First-principles data

the reaction cyclo[C(CH2CH2)CHCHCHCH]* + O* → cyclo[C(CH2CH)CHCHCHCH]* + OH* on Ir(100) by harmonic transition-state theory on RPBE//rev-vdW-DF2 (remark: a lower minimum lies just before the saddle) => log10 of the forward rate constant in s⁻¹ (200 °C, per site at unit coverages) 5.7, log10 of the forward rate constant in s⁻¹ (300 °C, per site at unit coverages) 6.9, log10 of the forward rate constant in s⁻¹ (400 °C, per site at unit coverages) 7.7
elementary step CH<sub>3</sub>CH<sub>2</sub>I(ad) → C<sub>2</sub>H<sub>5</sub>(ad) + I(ad) on acac-modified Rh(111) (ligand density 1.9 nm⁻²), 1.57 nm² cell, acac: acetylacetonate by harmonic transition-state theory on optB88-vdW//rev-vdW-DF2 (remark: the same calculation in rev-vdW-DF2 missed its lab check on clean surfaces' barriers) => log10 of the forward rate constant in s⁻¹ (200 °C) 8.5, log10 of the forward rate constant in s⁻¹ (300 °C) 9.3, log10 of the forward rate constant in s⁻¹ (400 °C) 9.8, log10 of the backward rate constant in s⁻¹ (300 °C, per site at unit coverages) -2.9
the reaction CH3CH(CH3)OH* → CH3C(CH3)OH* + H* on Mo(110) precovered with 2.3 (EtCp) per nm², 1.75 nm² cell by harmonic transition-state theory on r²SCAN+rVV10//rev-vdW-DF2 (remark: the same calculation in rev-vdW-DF2 missed its lab check on clean surfaces' barriers; may be too fast, as any rise to the separated fragments isn't counted) => log10 of the forward rate constant in s⁻¹ (200 °C) -0.1, log10 of the forward rate constant in s⁻¹ (300 °C) 2.1, log10 of the forward rate constant in s⁻¹ (400 °C) 3.7, log10 of the reaction probability per collision from the gas (300 °C, if the layer doesn't block it) -9.0
reaction AlH3(N(CH3)3)* → AlH2(N(CH3)3)* + H* on Al-terminated θ-CuAl2(001) precovered with 6.2 I per nm², periodic surface cell of 1.46 square nanometres by harmonic transition-state theory on RPBE//rev-vdW-DF2 (remark: the layer rearranges into a higher form than its reference, and a lower one may exist; may be too fast, as any rise to the separated fragments isn't counted; the reactant is unbound in this method, so this means little) => log10 of the forward rate constant in s⁻¹ (200 °C) 8.0, log10 of the forward rate constant in s⁻¹ (300 °C) 8.9, log10 of the forward rate constant in s⁻¹ (400 °C) 9.5
reaction Ni(acac)2* → Ni(CH3C(O)CHC(CH2)O)(acac)* + H* on Al-terminated NiAl(100), acac: acetylacetonate by harmonic transition-state theory on optB88-vdW//rev-vdW-DF2 (remark: the same calculation in rev-vdW-DF2 missed its lab check on barriers) => log10 of the forward rate constant in s⁻¹ (200 °C) 5.7, log10 of the forward rate constant in s⁻¹ (300 °C) 6.9, log10 of the forward rate constant in s⁻¹ (400 °C) 7.7, log10 of the backward rate constant in s⁻¹ (300 °C, per site at unit coverages) 0.8, log10 of the reaction probability per collision from the gas (300 °C) 0.0
reaction Ni(acac)* → Ni(CH3C(O)CHC(CH2)O)* + H* on Al-terminated Ni2Al3(10-11), acac: acetylacetonate by harmonic transition-state theory on optB88-vdW//rev-vdW-DF2 (remark: the same calculation in rev-vdW-DF2 missed its lab check on barriers; the barrier may be too low, as DFT didn't follow the whole path) => log10 of the forward rate constant in s⁻¹ (200 °C) 9.6, log10 of the forward rate constant in s⁻¹ (300 °C) 10.1, log10 of the forward rate constant in s⁻¹ (400 °C) 10.5, log10 of the backward rate constant in s⁻¹ (300 °C, per site at unit coverages) 9.2
the reaction WCl6* + H* → WCl5* + HCl* on Si-terminated tetragonal WSi2(112) precovered with 7.2 H per nm², 1.24 nm² cell by harmonic transition-state theory on optB88-vdW//rev-vdW-DF2 (remark: the same calculation in rev-vdW-DF2 missed its lab check on clean surfaces' barriers; the layer rearranges into a higher form than its reference, and a lower one may exist; a ligand has nearly left the adsorbed molecule; may be too fast, as any rise to the separated fragments isn't counted) => log10 of the forward rate constant in s⁻¹ (200 °C, per site at unit coverages) -8.2, log10 of the forward rate constant in s⁻¹ (300 °C, per site at unit coverages) -4.4, log10 of the forward rate constant in s⁻¹ (400 °C, per site at unit coverages) -1.8
reaction MoBr* → Mo* + Br* on Mo/Si-terminated tetragonal MoSi2(110) by harmonic transition-state theory on optB88-vdW//rev-vdW-DF2 (remark: the same calculation in rev-vdW-DF2 missed its lab check on barriers; the saddle has no imaginary mode on a rigid slab) => log10 of the forward rate constant in s⁻¹ (200 °C) 3.8, log10 of the forward rate constant in s⁻¹ (300 °C) 5.3, log10 of the forward rate constant in s⁻¹ (400 °C) 6.4, log10 of the backward rate constant in s⁻¹ (300 °C, per site at unit coverages) 10.7
decomposition of surface-bound CH<sub>3</sub>CH(CH<sub>3</sub>)OH to surface-bound CH<sub>3</sub>CH(CH<sub>3</sub>)O and H on Ru(0001) with 2.9 coadsorbed CH<sub>2</sub>CHCH<sub>2</sub> per nm², periodic surface cell of 1.02 square nanometres by harmonic transition-state theory on optB88-vdW//rev-vdW-DF2 (remark: the same calculation in rev-vdW-DF2 missed its lab check on clean surfaces' barriers; may be too fast, as any rise to the separated fragments isn't counted) => log10 of the forward rate constant in s⁻¹ (200 °C) 9.4, log10 of the forward rate constant in s⁻¹ (300 °C) 10.0, log10 of the forward rate constant in s⁻¹ (400 °C) 10.4
*Hf(NH<sub>3</sub>)Cl → *Hf(NH<sub>3</sub>) + *Cl on the Hf/N-terminated HfN(100) facet by harmonic transition-state theory on RPBE//rev-vdW-DF2 => log10 of the forward rate constant in s⁻¹ (200 °C) 5.1, log10 of the forward rate constant in s⁻¹ (300 °C) 6.3, log10 of the forward rate constant in s⁻¹ (400 °C) 7.2
SiH<sub>2</sub>I* → SiH<sub>2</sub>* + I* on Si-terminated HfSi(210) (b < c < a) by harmonic transition-state theory on r²SCAN+rVV10//rev-vdW-DF2 (remark: the same calculation in rev-vdW-DF2 missed its lab check on barriers) => log10 of the forward rate constant in s⁻¹ (200 °C) 12.4, log10 of the forward rate constant in s⁻¹ (300 °C) 12.4, log10 of the forward rate constant in s⁻¹ (400 °C) 12.4, log10 of the backward rate constant in s⁻¹ (300 °C, per site at unit coverages) 10.3
SiH<sub>3</sub>CH<sub>3</sub>* → SiH<sub>2</sub>CH<sub>3</sub>* + H* elementary reaction on Si-terminated PtSi ((011) facet, axes b < a < c) with an F precoverage of 7.6 per nm², periodic surface cell of 1.58 square nanometres by harmonic transition-state theory on RPBE//rev-vdW-DF2 (remark: the surface itself rearranges; the layer rearranges into a lower form than its reference; it may split as it lands; the layer has a lower arrangement that the search missed; the saddle has no imaginary mode on a rigid slab; counts from the reactant's rearranged layer; the top may be too high, as its layer is in a higher form than the reactant's; may include a further rebuilding of the surface; the reactant is unbound in this method, so this means little) => log10 of the forward rate constant in s⁻¹ (200 °C) 4.3, log10 of the forward rate constant in s⁻¹ (300 °C) 5.7, log10 of the forward rate constant in s⁻¹ (400 °C) 6.7
splitting of CHC(C)CC* into CCCC* + CH* on the mixed aluminum/ruthenium-terminated RuAl(110) surface by harmonic transition-state theory on rev-vdW-DF2 (remark: this method missed its lab check on barriers) => log10 of the forward rate constant in s⁻¹ (200 °C) 9.7, log10 of the forward rate constant in s⁻¹ (300 °C) 10.3, log10 of the forward rate constant in s⁻¹ (400 °C) 10.8, log10 of the backward rate constant in s⁻¹ (300 °C, per site at unit coverages) 2.1
the reaction SiH2Cl2* → SiHCl2* + H* on Co/Si-terminated CoSi(100) precovered with 13.7 Si per nm², 1.17 nm² cell by harmonic transition-state theory on RPBE//rev-vdW-DF2 (remark: the reactant is unbound in this method, so this means little) => log10 of the forward rate constant in s⁻¹ (200 °C) 6.5, log10 of the forward rate constant in s⁻¹ (300 °C) 7.5, log10 of the forward rate constant in s⁻¹ (400 °C) 8.2
reaction Sc(acac)3* → Sc(acac)2* + acac* on Al/Sc-terminated Al3Sc(111) precovered with 3.4 C2H5 per nm², 2.03 nm² cell, acac: acetylacetonate by harmonic transition-state theory on r²SCAN+rVV10//rev-vdW-DF2 (remark: the same calculation in rev-vdW-DF2 missed its lab check on clean surfaces' barriers; the layer rearranges into a higher form than its reference, and a lower one may exist; DFT didn't follow the whole path; may be too fast, as any rise to the separated fragments isn't counted) => log10 of the forward rate constant in s⁻¹ (200 °C) 4.1, log10 of the forward rate constant in s⁻¹ (300 °C) 5.8, log10 of the forward rate constant in s⁻¹ (400 °C) 6.9
CCOH* → CCO* + H* on η2-CuAl(001) (Al/Cu-terminated, axis convention b < c < a) by harmonic transition-state theory on RPBE//rev-vdW-DF2 => log10 of the forward rate constant in s⁻¹ (200 °C) 6.6, log10 of the forward rate constant in s⁻¹ (300 °C) 7.7, log10 of the forward rate constant in s⁻¹ (400 °C) 8.5, log10 of the backward rate constant in s⁻¹ (300 °C, per site at unit coverages) -1.2